Computed values

DFT (r2SCAN) gives the Sc_Ga–Sc_Ga complex in wurtzite gallium nitride in P63mc, no. 186 (charge 0, atom: N with 2 Ga at 1.93 Å and 2 Sc at 2.05 to 2.06 Å, 2.0 Å from the defect) a ground-state partial charge on nitrogen from Bader analysis of -1.71 e and a change in N Bader charge relative to the perfect crystal of -0.10 e.
RPBE//r2SCAN+rVV10 predicts that the etch step (*NH)Si(CH3)3 + HF(g) → *NH2 + SiF(CH3)3(g) (HF breaking the last Si-N back bond) on single-silanol-terminated (101) surface of α-cristobalite SiO2 with a hydroxyl density of 4.9 nm⁻² (1.63 nm² cell) (remark: not checked against measurements; a proton is already shared or passed in the adsorbed state) has an adsorption energy E_ads before reaction (negative = exothermic) of -0.41 eV.
LAK on r2SCAN geometries gives an O atom (bonded to 3 Ga; 3.56 Å from the defect) at an O vacancy (charge 0; the missing O was bonded to 3 Ga; nearest metals Ga at 1.5 Å, Ga at 1.6 Å, Ga at 2.1 Å, Ga at 3.6 Å and Ga at 3.7 Å) in amorphous Ga-Zn oxide (Ga:Zn = 5:1) (remark: such values missed their lab check; a learned potential made the glass) a C_Q(¹⁷O) of 4.04 MHz.
PBEsol on r2SCAN+rVV10 geometries gives perovskite-type BaTiO3 in which lanthanum replaces 2 of the barium atoms and scandium replaces 2 of the titanium atoms in 8 formula units (one quasi-random cell, stress-free, space group Cm, pseudocubic axes a ≤ b ≤ c) (remark: this method missed its lab check) an optical dielectric constant along the a axis of 5.71, a high-frequency relative permittivity ε_∞ in the b direction of 5.71 and an optical permittivity ε_∞ along c of 5.70.
ωB97M-V//r2SCAN+rVV10 predicts that the reaction O-H* + FeCp2 → O-Fe(C5H5)* + CpH (first ligand exchange) on hydroxylated monoclinic HfO2(-111), with 2.3 terminal OH and 2.3 bridging OH per nm² (1.31 nm² cell) (remark: not checked against measurements; the path was followed in a higher electronic state) has a reaction energy from separated reactants to adsorbed products, before desorption of 0.66 eV and a product desorption energy of -0.37 eV.
optB88-vdW//rev-vdW-DF2 predicts that CH3CH2OH(ads) → CH2CH2OH(ads) + H(ads) on Ru(0001) with 1.3 nm⁻² of preadsorbed 2,4-dimethylpentadienyl (1.59 nm² cell, dmpd: 2,4-dimethylpentadienyl) (remark: not checked against measurements) has a reaction energy with each species adsorbed separately of -0.12 eV.
HSE06 on r2SCAN+rVV10 geometries gives perovskite-type SrTiO3 in which calcium replaces 4 of the strontium atoms and hafnium replaces 4 of the titanium atoms in 8 formula units (one quasi-random cell, stress-free) (remark: not checked against measurements; the perovskite cell's tilts and polarity may come from its cation order) a formation energy relative to 0.5 perovskite SrTiO3 + 0.5 perovskite CaHfO3 of 137.4 meV per formula unit.
CCSD(T)//ωB97X-D3(BJ) predicts that the gas-phase dissociative ionization e⁻ + Co(CO)(NO)(NCMe) → Co(CO)(NO) + MeCN⁺ + 2 e⁻ (NCMe: acetonitrile) (remark: not checked against measurements; some of this molecule's thresholds have a large triples correction) has a thermochemical reaction threshold ΔE(0 K) of 13.55 eV.
DFT (r2SCAN) predicts that an isolated [110] wire in vacuum, 0.94 nm in diameter, of titanium trialuminide in I4/mmm, no. 139 (D022 structure, 24 atoms per repeat, as Al18Ti6, 300 K, current along the wire) (remark: not checked against measurements; magnetic here, unlike the bulk, perhaps spuriously; another spin state competes) has a G_ball of 2.39 G₀, an area-normalized ballistic conductance of 0.267 ×10¹⁵ S/m², a ballistic conductance per unit area relative to bulk of 0.541, a CRTA conductivity divided by the bulk value at identical τ of 0.381 and a G↑/(G↑ + G↓) in the ballistic limit (↑ = majority spin) of 35 %.
a mean-field microkinetic model on r2SCAN+rVV10//rev-vdW-DF2 (worse than guessing on published processes) gives thermal ALD of Co on Co(0001) from Co(CH2CHCH2)(CO)3, then HCOOH (doses: 10 Pa for 2 s then 100 Pa for 10 s, with 5 s purges) (remark: this model missed its lab check; the model has no sink for the precursor's carbon, so any that stays limits growth; saturation is unsure, as dense layers rebuild the surface; unlimited, CVD-like growth from an endless supply of gas, with solid C favoured; the precursor alone deposits more if its residues can form a compound) a net Co GPC at 300 °C of 16 atoms/nm² and a net Co GPC at 400 °C of 25 atoms/nm².
LAK on r2SCAN geometries predicts that an O atom (bonded to 2 Ga and 1 Zn; 3.73 Å from the defect) at interstitial H (charge -1; as H on metal; nearest metals Zn at 1.6 Å, Zn at 1.7 Å, Zn at 2.8 Å, Zn at 2.8 Å and Ga at 2.9 Å) in amorphous In-Ga-Zn-O (In:Ga:Zn = 1:3:6) (remark: such values missed their lab check; a learned potential made the glass; usually not the lowest form at this charge; includes a lasting rearrangement of the glass) has a C_Q(¹⁷O) of 5.59 MHz.
ωB97X-D3(BJ) predicts that the gas-phase insertion Ni(tmeda)Cl2 + SiF2 → Ni(SiClF2)(tmeda)Cl (tmeda: tetramethylethylenediamine) has a nickel–chlorine distance across the broken bond in the product of 3.52 angstrom, a Mayer bond order (MBO) of the cleaved Ni–Cl bond in the product of 0.03, a length of the new nickel–silicon bond in the reaction product of 2.19 angstrom, a Mayer bond order between the newly bonded Ni and Si atoms in the product of 0.97, a length of the new silicon–chlorine bond in the reaction product of 2.07 angstrom and a Mayer bond order between the newly bonded Si and Cl atoms in the product of 1.10.
LC-ωPBE-D3(BJ)/SMD//B3LYP-D4 gives Zr-O bond breaking by F⁻(aq) in ZrO2 modeled as a Zr(OH)3-OZr(OH)3 cluster (1 further explicit water, etchant at 1 mol/L, a path on which the metal first binds the new group) (remark: this method missed its lab check; includes the metal's uptake of water; the metal may hold too few waters; with so few waters the separated reactants lie too high, so the etchant seems too reactive; forms with a further bridge, which can be much lower, were left out) a complexation free energy at 25 °C (reactant complex minus separated reactants) of -24.3 kJ mol⁻¹, a Gibbs free energy change at 25 °C from the separated reactants to transition state 1 (Zr-F bond-forming step) of -13.8 kJ mol⁻¹, a G(first intermediate) − G(separated reactants) at 25 °C (intermediate with the bond intact and a new non-water group on the metal) of -84.8 kJ mol⁻¹, a ΔG(separated reactants → TS2) at 25 °C (H transfer) of -29.3 kJ mol⁻¹, a Gibbs energy of the 2nd intermediate with respect to the infinitely separated reactants at 25 °C (bond retained, new group other than water coordinated to the metal) of -79.9 kJ mol⁻¹ and a free energy of the third transition state (Zr-O bond breaking) with respect to the isolated reactants at 25 °C of -23.2 kJ mol⁻¹.
detailed balance with unit sticking on rev-vdW-DF2 gives cyclo[CH(CH3)CH2CH2CH2CH2]/HfSi(210) (Si termination, b < c < a) (remark: this method missed its lab check on binding energies) a log10(k_des/s⁻¹) at 200 °C of 10.1, a log10(k_des/s⁻¹) at 300 °C of 11.2 and a log10(k_des/s⁻¹) at 400 °C of 12.0.
r2SCAN+rVV10 predicts that a zero-bias junction of FE Hf0.5Zr0.5O2(001) (Pca2_1) with O-terminated IrO2(100) on both sides (10 cation planes thick, ordered alloy, rutile IrO2 strained to fit the film, abrupt single-domain model, polarization counted from cubic fluorite, at the interface that the polarization points away from) (remark: not checked against measurements; the film became distorted at an interface; the film reconstructed here) has an interfacial separation (outermost film cations to first electrode plane) of 1.73 angstrom, a rumpling of the electrode's first atomic plane of 0.39 angstrom, a net Bader charge on the half of the electrode adjacent to the interface of -0.64 e/nm², a ⟨q_Bader⟩ of the film's outermost O atoms of -1.08 e and a max. height of film O above the film's terminating cation layer of 1.53 angstrom.
binary-encounter-Bethe (BEB) theory on Hartree-Fock orbitals with an ωB97M-V threshold predicts that gaseous SbCl2(NHtBu) (name: (tert-butylamido)dichloroantimony) (remark: not checked against measurements) has a ⟨σ_ion v⟩ for Maxwellian electrons at kT_e = 2 eV of 4.8e-16 m³/s, a ⟨σ_ion v⟩ for Maxwellian electrons at kT_e = 3 eV of 4.1e-15 m³/s, a ⟨σ_ion v⟩ for Maxwellian electrons at kT_e = 5 eV of 2.8e-14 m³/s and a ⟨σ_ion v⟩ for Maxwellian electrons at kT_e = 10 eV of 1.5e-13 m³/s.